HSE03 gives Ca3AlO [Pm-3m] (+1% uniaxial strain along [110]) a calculated band gap of 0.00 eV.

hybrid DFT (HSE06) gives KYSeTe [R3m, #160] a calculated band gap of 2.16 eV.